First-principles data

| formula | system | method | ground-state Bader charge of Ru [e] | Bader charge on core-ionised Ru, counting the hole's positive charge [e] |
|---|---|---|---|---|
| Ru(0001)-(2×2) with 0.25 ML of O in hcp sites | surface Ru atom (bonded to O and 9 Ru, and to O of the adsorbate; 1.1 Å below the adsorbate-free surface's top heavy atom; one of 2 alike) beside intact adsorbed butanal, coverage 0.99 × 10¹⁴ cm⁻² | r2SCAN on r2SCAN+rVV10 geometries | 0.41 | 0.07 |